Simulation summary

A vacancy of Si in 3C-SiC (F-43m) (3C polytype, charge +1, spin 1/2, about C2v symmetry, nucleus: Si with 4 C at 1.86 to 1.90 Å, 3.72 Å from the atom with the most spin, mean of 4 alike) was studied in PBEsol on HSE06 geometries (remark: a lower, rearranged state exists; the state is in doubt; may be spin-contaminated; the isotropic part lacks core polarization), where its isotropic HFCC of ²⁹Si equals -3.99 MHz and its ²⁹Si anisotropic HFCC A_aniso (A∥ = A_iso + 2A_aniso) equals -0.17 MHz.
A chromium interstitial (Crᵢ) in silicon (Si) (charge +1, spin 5/2, about Td symmetry, nucleus: Si with 4 Si at 2.33 to 2.42 Å and 1 Cr at 2.47 Å, 2.47 Å from the atom with the most spin, mean of 4 alike) was studied in DD-PBE0 on HSE06 geometries (remark: the isotropic part lacks core polarization), where its isotropic HFCC of ²⁹Si equals 6.79 MHz and its ²⁹Si anisotropic HFCC A_aniso (A∥ = A_iso + 2A_aniso) equals 0.94 MHz.